DFT results

formula; symmetry; theory; atomic volume [A^3/atom]
orthorhombic SnZrO4; Cmmm, No. 65; HISS; 12